compound & symmetry & functional & magnetization M [μB per atom] \\
\hline
rhodochrosite (MnCO3) & R-3c, No. 167 & r²SCAN+U & 0.00 \\